At the r2SCAN meta-GGA level, Sb-121 Mossbauer data on Pt<sub>12</sub>InSb<sub>3</sub> (Fmm2, orthorhombic) shows a mean isomer shift against InSb of 0.33 mm/s.
According to r2SCAN meta-GGA, the 121Sb Mössbauer spectrum of Co3PdSb12 (R-3) has a mean isomer shift against InSb of -0.93 mm/s.
At the r2SCAN meta-GGA level, the 121Sb Mössbauer spectrum of Ag3BiSb2S6 (P-1) shows a mean isomer shift against InSb of -4.66 mm/s.
According to r²SCAN+rVV10, Sb-121 Mossbauer data on KGaSb<sub>4</sub> (Pnma, orthorhombic) has a mean isomer shift against InSb of -1.19 mm/s.
At the r2SCAN meta-GGA level, Sb-121 Mossbauer data on ZrTiIr<sub>2</sub>Sb<sub>2</sub> (Pm, monoclinic) shows a mean isomer shift against InSb of 2.74 mm/s.
According to r²SCAN+rVV10, Sb-121 Mossbauer data on Cs<sub>2</sub>Rb<sub>2</sub>Sb<sub>2</sub>O<sub>5</sub> (Cm, monoclinic) has a mean isomer shift against InSb of 0.55 mm/s.
At the r2SCAN meta-GGA level, Sb-121 Mossbauer data on Fe<sub>3</sub>TiSb<sub>2</sub>(PO<sub>4</sub>)<sub>6</sub> (P1, triclinic) shows a mean isomer shift against InSb of -8.31 mm/s.
At the r2SCAN meta-GGA level, Sb-121 Mossbauer data on Co<sub>3</sub>PdSb<sub>8</sub> (P2/m, monoclinic) shows a mean isomer shift against InSb of -0.52 mm/s.
According to r2SCAN meta-GGA, the 121Sb Mössbauer spectrum of Zr2SnSb3 (P-4m2) has a mean isomer shift against InSb of 0.39 mm/s.
According to r2SCAN meta-GGA, Sb-121 Mossbauer data on Ti<sub>10</sub>AlSb<sub>5</sub> (I422, tetragonal) has a mean isomer shift against InSb of 2.33 mm/s.
According to r2SCAN meta-GGA, Sb-121 Mossbauer data on FeCuSb<sub>6</sub> (C2/m, monoclinic) has a mean isomer shift against InSb of -1.26 mm/s.
At the r²SCAN+rVV10 level, Sb-121 Mossbauer data on Ba<sub>3</sub>Zn<sub>2</sub>Sb<sub>4</sub> (C2/m, monoclinic) shows a mean isomer shift against InSb of 0.55 mm/s.
At the r2SCAN meta-GGA level, Sb-121 Mossbauer data on Ti<sub>10</sub>ZnSb<sub>5</sub> (I422, tetragonal) shows a mean isomer shift against InSb of 2.33 mm/s.
According to r²SCAN+rVV10, Sb-121 Mossbauer data on Y<sub>4</sub>GeSb<sub>2</sub>Se (P2/m, monoclinic) has a mean isomer shift against InSb of 1.45 mm/s.
According to r2SCAN meta-GGA, Sb-121 Mossbauer data on cobalt(II) antimonate (P321, trigonal) has a mean isomer shift against InSb of 7.69 mm/s.
According to r²SCAN+rVV10, Sb-121 Mossbauer data on BaNiSb<sub>2</sub> (Fmm2, orthorhombic) has a mean isomer shift against InSb of -0.06 mm/s.
At the r²SCAN+rVV10 level, the 121Sb Mössbauer spectrum of Y2CuSb4 (P-4m2) shows a mean isomer shift against InSb of -0.12 mm/s.
According to r2SCAN meta-GGA, Sb-121 Mossbauer data on SrNiRhSb<sub>2</sub> (P4/nmm, tetragonal) has a mean isomer shift against InSb of 1.48 mm/s.
At the r2SCAN meta-GGA level, Sb-121 Mossbauer data on Pt<sub>12</sub>ZnSb<sub>3</sub> (P4/mmm, tetragonal) shows a mean isomer shift against InSb of 0.69 mm/s.
At the r²SCAN+rVV10 level, Sb-121 Mossbauer data on AgSn<sub>2</sub>Sb<sub>3</sub> (Cc, monoclinic) shows a mean isomer shift against InSb of -0.72 mm/s.
At the r²SCAN+rVV10 level, Sb-121 Mossbauer data on Ba<sub>2</sub>Au<sub>4</sub>SnSb<sub>3</sub> (P-4m2, tetragonal) shows a mean isomer shift against InSb of -0.17 mm/s.
According to r²SCAN+rVV10, Sb-121 Mossbauer data on Ba<sub>2</sub>Ag<sub>3</sub>ZnSb<sub>4</sub> (P-4m2, tetragonal) has a mean isomer shift against InSb of -0.20 mm/s.
At the r²SCAN+rVV10 level, the 121Sb Mössbauer spectrum of InSbSe (Pm) shows a mean isomer shift against InSb of -2.30 mm/s.
According to r²SCAN+rVV10, Sb-121 Mossbauer data on InSnSb (R3m, rhombohedral) has a mean isomer shift against InSb of -0.95 mm/s.